Q: What does transition-state theory on ωB97M-V//r2SCAN+rVV10 give for the reaction H* + H* → H2(g) (recombinative desorption) with one atom from each of two neighbouring top atoms that aren't dimerised (SiH-H and SiH-H) on H-covered Si(001)-2×1, strained by +1.5% in its plane (2.44 nm² surface cell) (remark: r2SCAN+rVV10 missed its lab check on barriers; a lower path may exist)?
A: The log₁₀ of the first-order rate constant for barrier crossing at 400 °C, in s⁻¹ is -7.6, the log₁₀ of the first-order rate constant for barrier crossing at 600 °C, in s⁻¹ is -2.3, the log₁₀ of the first-order rate constant for barrier crossing at 800 °C, in s⁻¹ is 1.0 and the log₁₀ of the first-order rate constant for barrier crossing at 1000 °C, in s⁻¹ is 3.3.

Q: What does DLPNO-CCSD(T)/CBS//B3LYP-D4 plus ωB97M-V/SMD solvation with no outer waters give for the binding of CH₂N₅⁻ to [Cu(CH₂N₅)(H₂O)] in water to give [Cu(CH₂N₅)₂]⁻ and H₂O (ligand, in any protonation state: 5-aminotetrazolate) (remark: the same calculation in ωB97M-V/SMD missed its lab check; the method's mean absolute error on like measurements is 9.5 log units)?
A: The log stability constant (log₁₀ K) at 25 °C is 8.1.

Q: What does PBE0-D3(BJ) give for gaseous CH3CCN(CH3)CH3?
A: The dipole moment μ is 0.91 D, the orbital energy of the HOMO, ε_HOMO is -5.67 eV, the calculated HOMO-LUMO gap (E_LUMO − E_HOMO) is 5.48 eV, the zero-point energy is 340.6 kJ/mol and the standard-state entropy at 298 K is 363 J/(mol K).

Task: estimate the RPBE//rev-vdW-DF2 result for decomposition of adsorbed Al(C₂H₅)Cl₂ to adsorbed AlCl₂ and adsorbed C₂H₅ on Al/Sc-terminated Al₃Sc(111) (remark: this method puts whole depositions too far uphill).
Answer: reaction energy E_rxn, non-interacting separate adsorbates 0.21 eV

Task: estimate the CCSD(T)//PBE0-D3(BJ) result for the gas-phase reaction Si(NHtBu)(NMe2)3 → Si(NH2)(NMe2)3 + Me2C=CH2 (remark: not checked against measurements).
Answer: reaction enthalpy at 298 K 61.8 kJ/mol

Task: estimate the PBEsol + Landauer transport result for the Al-rich antiphase boundary formed on (1 1 1) between domains of CsCl-type ScAl displaced by 1/2[1 1̄ 1] (remark: the same calculation in r2SCAN missed its lab check on pure metals' clean boundaries).
Answer: AR 4.52 fΩ m², mean electron reflectance 63.1 % and Landauer–Büttiker conductance per unit area 0.1396 ×10¹⁵ S/m²

Task: estimate the DFT (r2SCAN) result for a Ti atom (bonded to 1 O at 1.97 Å and 5 N at 2.08 to 2.18 Å; 4.2 Å from the defect's centre; in the electrode's outer plane) at H on O's site (2.0 Å into the monoclinic ZrO2(010) from the electrode's outer plane) in a stack of monoclinic ZrO2(010) between TiN(001) electrodes with 5.5 more O per nm² (remark: one small model of the interface; includes a wider rearrangement of the stack; atoms move off their sites).
Answer: Ti Bader charge (ground state) 2.03 e

Task: estimate the rev-vdW-DF2//PBE0-D3(BJ) result for the gas-phase reaction CH3C(CH2)NC(CH3)NCCH2 → CH3C(CH2)NCCH2 + CH2CNH (remark: the same calculation in ωB97M-V missed its lab check on main-group barriers).
Answer: activation enthalpy ΔH‡ at 298 K, one step 207.5 kJ/mol

Q: What does RPBE give for a Ru monomer on Nb(100) (remark: the same calculation in r2SCAN+rVV10 missed its lab check on barriers)?
A: The lowest-barrier direction's hop activation energy is 1.486 eV and the barrier for replacement of a surface-layer atom by the adatom (exchange process) is 1.756 eV.

Task: estimate the ωB97M-V//r2SCAN+rVV10 result for the reaction Zr(py)2* + 4 F* → Zr vacancy + ZrF4(py)2(g) (py = pyridine) at a top Zr atom (originally bonded to 6 F) on β-ZrF4(100) (1.54 nm² cell) (remark: not checked against measurements; a state may be metastable).
Answer: etch product desorption energy 4.30 eV

Q: What does B2GP-PLYP-D3(BJ)//ωB97X-D3(BJ) give for dissociative electron capture by gaseous SnHBr₂ to give SnHBr + Br⁻ (remark: not checked against measurements)?
A: The thermodynamic threshold energy at 0 K is -1.33 eV.

Task: estimate the harmonic transition-state theory on r2SCAN+rVV10//rev-vdW-DF2 result for SiClCH₃* → SiCH₃* + Cl* on the Si-terminated Mo₃Si(110) surface (remark: the same calculation in rev-vdW-DF2 missed its lab check on barriers).
Answer: log10 of the rate constant of the forward reaction in s⁻¹ at 200 °C 9.2, log10 of the rate constant of the forward reaction in s⁻¹ at 300 °C 9.9, log10 of the rate constant of the forward reaction in s⁻¹ at 400 °C 10.4 and log10 of the reverse rate constant in s⁻¹ at 300 °C, per site at unit coverages 8.9

Task: estimate the ωB97M-V//ωB97X-D3(BJ) result for the gas-phase dissociative ionization e⁻ + SeCl(NHMe) → SeCl + NHMe⁺ (rearranged) + 2 e⁻ (remark: not checked against measurements).
Answer: thermodynamic threshold energy at 0 K 8.40 eV

Task: estimate the transition-state theory on ωB97M-V//r2SCAN+rVV10 result for the reaction N-H* + Ru(acac)2(CO)2 → N-Ru(acac)(CO)2* + Hacac (Ru(acac)2(CO)2 = bis(acetylacetonato)dicarbonylruthenium) on NH₂/NH₃-terminated AlN(0001), with NH₂ on 3/4 and NH₃ on 1/4 of the topmost Al atoms (1.00 nm² supercell, gas pressure 10 Pa) (remark: not checked against measurements; the polar slab has an unscreened field).
Answer: log10 of the desorption rate constant of the gaseous product in s⁻¹ at 250 °C 12.3

Q: What does r2SCAN-D4//PBE0-D3(BJ) give for the gas-phase reaction TaF4Br → TaF3Br + F?
A: The DH_298 (bond dissociation enthalpy) is 575.4 kJ/mol.

Task: estimate the r2SCAN+rVV10 result for layered hexagonal (held flat) ZnO with Mg on 50% of the cation sites (clamped to the wurtzite phase's (0001) plane at +1% biaxial strain, one quasi-random Zn24Mg24O48 cell) (remark: not checked against measurements).
Answer: film energy relative to the wurtzite-type film 115.0 meV per formula unit

Q: What does DFT (r2SCAN) give for a single F atom inserted into amorphous Ta₄N₅ (in one cell, at the highest saddle of the easiest endless path, with nearby atoms Ta 2.01, Ta 2.09, N 2.18, Ta 2.31 Å away) (remark: a learned potential made the glass)?
A: The imaginary vibrational frequency of F in the fixed host (lowest of three modes) is 164 cm⁻¹, the frozen-host F vibrational frequency ν2 (second of three in ascending order) is 448 cm⁻¹ and the highest of the three F vibrational frequencies with host atoms fixed is 603 cm⁻¹.

Q: What does optB88-vdW//rev-vdW-DF2 give for the reaction CH2CHCHCH2* → CH2CHCHCH* + H* on Al-terminated θ-CuAl2(001) (remark: not checked against measurements)?
A: The reaction energy E_rxn, non-interacting separate adsorbates is 0.46 eV.

Q: What does optB88-vdW//r2SCAN+rVV10 give for a full inhibitor layer of pivalic acid (bound by tBuCOOH → C5H9O* + O* + ½ H2) on clean Mo(110) (inhibitor coverage 2.6 nm⁻² (molecules), 1.54 nm² cell) (remark: r2SCAN+rVV10 missed its lab check on layers' densities and losses; the first product reacted further)?
A: The average reaction energy per molecule is -3.87 eV and the reaction energy for reinstating the most weakly bound molecule in the layer is -3.65 eV.

Task: estimate the HSE06 on r2SCAN geometries result for an In atom (bonded to 5 O and 1 H; to 5 O without the defect; 2.44 Å from the defect) at an O vacancy holding one H (charge -1; as H on metal; the missing O was bonded to 1 In, 1 Ga and 2 Zn; nearest metals Ga at 1.7 Å, Zn at 1.9 Å, In at 2.4 Å, Zn at 2.5 Å and Ga at 3.5 Å) in amorphous InGaZnO4 (cooled at 3 K/ps) (remark: such values missed their lab check, which had only other elements; a learned potential made the glass; it may ionize in a larger cell; metals trap two of the electrons, and in HSE06 such forms are almost never as stable as charge +1).
Answer: quadrupole coupling constant C_Q of ¹¹⁵In -226 MHz

Q: What does transition-state theory on rev-vdW-DF2//r2SCAN+rVV10 give for the reaction O-H* + SiMe3(NHSiMe3) → O-SiMe3* + SiMe3(NH2) (SiMe3(NHSiMe3) = hexamethyldisilazane) on methylated amorphous SiO2 (a model of SiOCH), with 2.8 Si-CH3 and 1.4 OH per nm² (1.45 nm² cell, gas at 10 Pa) (remark: this method missed its lab check on sticking probabilities; one patch of a glass that a learned potential made; the slab may have a lower form)?
A: The log10(net TOF / s⁻¹) at 150 °C, without competing reactions is -2.1, the log10(net TOF / s⁻¹) at 250 °C, without competing reactions is -2.3, the log10(net TOF / s⁻¹) at 350 °C, without competing reactions is -2.5 and the log10(net TOF / s⁻¹) at 450 °C, without competing reactions is -2.6.

Q: What does rev-vdW-DF2 give for the CH₃N(CH₂)CHCH(O)N(CH₃)CH₃ adsorbate on Co(0001)?
A: The Bader net charge Q_ads is -0.98 e, the ΔWF on adsorption, 0.85 nm² per adsorbate is -1.58 eV and the highest harmonic wavenumber of the adsorbate is 3046 cm⁻¹.

Q: What does r2SCAN+rVV10 give for H2 adsorbed on amorphous Si3N4 with 4.3 NH2 and 4.3 NH per nm², carrying the product of Mo(CO)6 → Mo(CO)5* + CO (1.16 nm² supercell) (remark: one patch of a glass that a learned potential made; the slab has a lower form)?
A: The shortest adsorbate–surface H–Si distance (H of the adsorbate, Si of the surface) is 3.17 Å and the Bader charge of the adsorbate is 0.00 e.

Q: What does ωB97M-V/SMD//B3LYP-D4 with 12 explicit outer waters give for [Si(C₂H₄NO₂)(OH)₄]- (solvent: water) (trigonal bipyramidal, singlet, ligand bound by 1 amine N; ligand, in any protonation state: glycinate)?
A: The sum of IAO charges on the outer-shell water molecules is -0.34 e.

Q: What does r2SCAN+rVV10 give for the reaction Si-O + HF → Si-F + H-O of one molecule with one Si-O bond in amorphous phase of Hf₂Si₂O₅N₂ (at one 1.64 Å bond picked for a low transition state and for a low product, with the attacked Si bonded to 3 O and 1 N, and the leaving O to 1 Si and 2 Hf at angles of 90° and 138° to the bond, in the product) (remark: a learned potential made the glass; other bonds change too; the attacked bond doesn't fully break)?
A: The Bader charge on Si at the site of attack is 3.20 e, the Bader charge q(O) of the leaving atom is -1.45 e, the QTAIM charge of the molecule's F atom is -0.87 e and the atoms-in-molecules (AIM) net charge of the transferred hydrogen is 0.66 e.

Task: estimate the HSE06 ΔSCF on r2SCAN+rVV10 geometries result for an Al atom (bonded to O and 2 C, and to 3 O of the surface) of intact adsorbed AlMe2(OiPr) on bare (0001) surface of α-Al₂O₃ (adsorption density 0.73 nm⁻²) (remark: its lab check passed, but had no case like this; at best metastable, as a reacted form is lower).
Answer: binding energy offset of the aluminum 2p3/2 photoemission peak from the substrate's own peak 1.29 eV

Task: estimate the CCSD(T)//PBE0-D3(BJ) result for the gas-phase reaction SiH3 → SiH2 + H.
Answer: DH_298 (bond dissociation enthalpy) 288.2 kJ/mol

Task: estimate the r2SCAN+rVV10 result for an isolated slab with 8 metal-atom layers built from bulk ferroelectric Pca21 ZrO₂ in the (011) orientation (polar along c, each face carrying 4 H₂O per 38 Å² surface cell) (remark: not checked against measurements).
Answer: layer-resolved ECoN, cation layer 1 from the positive (P+) polar surface 6.5, layer-resolved ECoN, cation layer 2 from the positive (P+) polar surface 6.8, layer-resolved ECoN, cation layer 3 from the positive (P+) polar surface 6.5, layer-resolved ECoN, cation layer 4 from the positive (P+) polar surface 6.4, layer-resolved ECoN, cation layer 5 from the positive (P+) polar surface 6.4 and layer-resolved ECoN, cation layer 6 from the positive (P+) polar surface 6.5

Task: estimate the rev-vdW-DF2 result for Co/Si-terminated CoSi(100): SiIOC(CH₃)(CHC(CH₃)(O))* -> SiOC(CH₃)(CHC(CH₃)(O))* + I* (remark: this method missed its lab check; close to its periodic image, so may depend on the cell's size).
Answer: reaction barrier measured from the adsorbed reactant 0.72 eV

Q: What does DFT (PBEsol) give for wurtzite AlN with 8.33% Zn and 8.33% Si on the cation sublattice ((0001) film, +1% biaxial strain, one Al₄₀Zn₄Si₄N₄₈ SQS) (remark: the same calculation in r2SCAN+rVV10 missed its lab check)?
A: The squared thickness-mode coupling factor k_t² is 8.6 %.

Q: What does PBEsol on HSE06 geometries give for the vacancy-vacancy pair (v_Si–v_O) in orthorhombic Si₂N₂O in No. 36 (charge -3, spin 1/2, about C1 symmetry, nucleus: N with 2 Si at 1.61 to 1.62 Å, 3.77 Å from the atom with the most spin)?
A: The ¹⁴N Fermi contact hyperfine constant is 4.27 MHz, the ¹⁴N anisotropic hyperfine constant b (A∥ = a + 2b) is 0.54 MHz, the ¹⁴N nuclear quadrupole coupling constant is -1.06 MHz and the net spin within the atom's Voronoi cell is 0.017 electrons.

Task: estimate the rev-vdW-DF2 result for the elementary step CHNH* + * → CH* + NH* on Si-terminated NbSi₂(101̄2) (remark: this method missed its lab check).
Answer: reaction barrier measured from the adsorbed reactant 0.64 eV